Compound; Space group; System; Functional; Remark; Weakest principal phosphorus-31 hyperfine coupling [MHz]; Middle principal phosphorus-31 HFC value by magnitude [MHz]; ³¹P A-tensor principal component of greatest magnitude [MHz]
zinc-blende InP; F-43m; In on P's site, charge +3, spin 1/2, about Cs symmetry, nucleus: P with 4 In at 2.49 to 2.57 Å, 4.51 Å from the atom with the most spin, mean of 2 alike; HSE06; "this charge is never the stable one; the isotropic part lacks core polarization"; 15.2; 16.8; 65.7